Ba2Ge2BN [Imm2] by r²SCAN+rVV10 => ρ_calc 4.96 g/cm3, formation energy with respect to competing phases 28 meV per atom, cohesive energy 4.88 eV per atom, DOS at the Fermi level 0.19 per eV per atom
AlCrO3 [P6_3/mmc, hexagonal] by DFT-HSE06 (remark: the magnetic order is undecided) => net spin moment 0.00 Bohr magnetons per atom
Nb3Se8I4 [P2/m, monoclinic] by r²SCAN+rVV10 => volume per atom 30.4 Å³/atom
Ba2CuScO3Te [P4/nmm] by HSE06+D3 => volume per atom 18.2 Å³/atom
W3Sb2O12 [R32] by r²SCAN+U+rVV10 => bulk modulus B0 48 GPa
AgB3O5 [P212121] by DFT-HSE06 => calculated minimum vertical gap between the valence and conduction bands 4.04 eV, calculated SOC-corrected band gap 4.02 eV, ρ_calc 3.24 g/cm3, formation energy with respect to competing phases 27 meV per atom
NbCu3Bi10 [I4/m, tetragonal] by r²SCAN+U => net spin moment 0.00 Bohr magnetons per atom
Ac2HfS5 [Pnma] by DFT-r2SCAN => calculated Eg 1.75 eV
Ac2NTe(100) surface [P4/nmm, tetragonal] by DFT-PBEsol => E_surf 0.59 J/m2
NiSi3 [R-3m, rhombohedral] by DFT-r2SCAN => ρ_calc 3.77 g/cm3, formation energy with respect to competing phases 59 meV per atom, cohesive energy 4.87 eV per atom, DOS at the Fermi level 0.18 per eV per atom
Sc2Nb2AlC2Cl [P6_3/mmc, hexagonal], face: (0 0 1) by DFT-r2SCAN => {0001} Wulff area fraction 67 %
BaLa8 [P-3, trigonal] by r²SCAN+rVV10 => formation energy per atom 0.00 eV per atom
BaNiO2 [Cmcm, orthorhombic] by DFT-HSE06 => calculated minimum vertical gap between the valence and conduction bands 2.62 eV, calculated SOC-corrected band gap 2.61 eV
InSiAsO6 [P312] by DFT-HSE06 => calculated minimum vertical gap between the valence and conduction bands 4.82 eV, calculated SOC-corrected band gap 4.61 eV
W3SeS5 [Cmc2_1, orthorhombic] by HSE06 with spin-orbit coupling => calculated Eg 1.44 eV
InVO4 [Pnma], (110) surface by r²SCAN+rVV10 => E_surf 0.98 J/m2